{"formula": "non-crystalline InGaZnO4", "case": "O atom (bonded to 3 Ga and 1 Zn; 2.65 Å from the defect) at an O vacancy holding one H (charge +1; as H on metal; the missing O was bonded to 1 In, 2 Ga and 1 Zn; nearest metals Ga at 1.9 Å, Zn at 2.1 Å, In at 2.3 Å, Ga at 2.5 Å and Ga at 2.9 Å)", "xc": "HSE06 on r²SCAN geometries", "remark": "such values missed their lab check; a learned potential made the glass", "NQCC C_Q for ¹⁷O [MHz]": -3.12}